DFT results

TiTaSi [Fmmm] by r²SCAN → shear modulus G 128 GPa, elastic modulus 314 GPa